Simulation summary

1. Cu6AuGe (P-6m2): r²SCAN Bader volume averaged over Cu sites 11.4 Å^3, Bader volume averaged over Au sites 18.0 Å^3, Bader volume averaged over Ge sites 15.4 Å^3
2. K$_2$Ag$_2$PaSe$_4$ (C2/m, no. 12): r2SCAN+rVV10 electron density-of-states effective mass 5.1 m_0, CB effective density of states at 300 K 2.8e+20 per cm³, separation between the lowest conduction band and the next one of the same spin 0.12 eV, valence band DOS mass 20 m_0, effective DOS N$_v$ (T = 300 K) 2.3e+21 per cm³, energy separation to the next valence band of the same spin 0.79 eV
3. Co$_2$Ni$_9$Ga (P4/mmm, no. 123): r²SCAN net magnetization 0.81 μB/atom
4. RbSrInBr$_6$ (P$\bar{3}$1c, no. 163): r2SCAN+rVV10 Br-site V$_{zz}$ 23.6 ×10²¹ V/m², electric field gradient asymmetry η at the bromine nucleus 0.35, magnitude of the Br quadrupole coupling constant 176 MHz, highest Br NQR frequency 89.8 MHz
5. Zn3Fe9(PO4)8 (P-1): r2SCAN+U saturation magnetization 0.078 T
6. Ag2MgAlTe4 (I-4): r2SCAN+rVV10 unscreened plasma frequency 2.04 eV, √⟨v_F²⟩ 2.28 ×10⁵ m/s, λ × ρ$_0$ 31.2 ×10⁻¹⁶ Ω m², smallest principal plasma frequency 2.00 eV, Drude plasma energy (maximum over directions) 2.11 eV, ρ$_{0λ}$ along the best axis 29.8 ×10⁻¹⁶ Ω m²
7. BiSc$_2$TeO$_8$ (Cmmm, no. 65): r²SCAN unscreened Drude plasma energy 2.65 eV, smallest principal value of unscreened ħω_p 0.24 eV, lowest bulk plasmon energy 1.89 eV, interband transition threshold 2.14 eV, optical transparency window width ΔE above the plasmon 0.26 eV, total solar absorptance of an opaque surface 73 %
8. Ni2AuGa2 (P4/mbm): r²SCAN n(Ni 3d) per atom summed over filled states 8.9, normalized first moment of the occupied Ni 3d projected density of states about E$_F$ -1.87 eV, n(Au 5d) per atom summed over filled states 9.6, normalized first moment of the occupied Au 5d projected density of states about E$_F$ -5.04 eV, n(Ga 4s) per atom summed over filled states 1.2, normalized first moment of the occupied Ga 4s projected density of states about E$_F$ -7.52 eV